We ran optB88-vdW//rev-vdW-DF2 on Ni(CH2CHCH2)Cp adsorbed on Ni-terminated δ-Ni2Si(100) (axes b < a < c) precovered with 3.8 Cl per nm² (cell cross-section 1.05 nm^2) (remark: the same calculation in rev-vdW-DF2 missed its lab check on clean surfaces) and found that its formation energy against Ni(CH2CHCH2)Cp(g) is -2.30 eV and its E_ads − E_ads(clean surface), positive if weaker is 0.81 eV. We ran r2SCAN on Ga_Si near the SiO2/Al0.25Ga0.75N polar-face interfaces (6.0 Å into the amorphous SiO2 from interface 1, the metal face, (0001), of Al0.25Ga0.75N against SiO2, at a site bonded to 4 O, Fermi level at the VBM of Al0.25Ga0.75N, against α-Ga and Si) (remark: one site in one model; not checked against measurements) and found that its formation energy for a defect charge of 0 is 5.56 eV.